Computed values

compound	symmetry	method	Voigt–Reuss–Hill shear modulus [GPa]	E_VRH [GPa]	highest Γ-point phonon frequency of the simulation cell [cm^-1]	mixing enthalpy with respect to Immm Mg2CdO3 and Immm Mg2ZnO3 [meV atom⁻¹]	ν (Hill average)	longitudinal sound speed in the polycrystalline material [km s⁻¹]
Mg4ZnCdO6	No. 12	PBEsol	90.22	227.3	552.9	7.013	0.260	7.386